Compound	Symmetry	Theory	Result
CaZn2AlSi	I-4m2	PBEsol	out-of-plane (c-axis) ρλ product 124.5 10⁻¹⁶ Ω m²
GePd$_2$	P4/nmm, tetragonal	r²SCAN	out-of-plane (c-axis) ρλ product 46.42 10⁻¹⁶ Ω m²; relative energy E$_{rel}$ (reference: P$\bar{6}$2m structure) 47.93 meV atom⁻¹